First-principles data

crystal	system	theory	¹¹B Fermi contact term A_iso [MHz]	¹¹B anisotropic hyperfine constant b (A∥ = a + 2b) [MHz]	nuclear quadrupole coupling constant of ¹¹B [MHz]	Voronoi spin population of the atom [electrons]
c-BN	carbon–oxygen defect pair (C_{B}–O_{N}), charge +1, spin 1/2, about C3v symmetry, nucleus: B with 4 N at 1.54 to 1.58 Å, 2.33 Å from the atom with the most spin, mean of 3 alike	PBEsol on HSE06 geometries	24.0	2.38	0.53	0.026